Calculated properties

Crystal & Case & Functional & Remark & out-of-plane IR intensity per cell [km/mol] \\
\hline
Si (001) (2×1 phase, H-capped elsewhere) & band of the symmetric Si-H stretch of SiH3 bonded to Ge (2 modes per cell) at the reacting site after the step Si2H6(g) → SiH3* + SiH3* (at the two atoms of one dimer (bare Ge and bare Ge)), computational cell 2.4 nm² in area & PBEsol & not checked against measurements; the product may have lower forms & 35 \\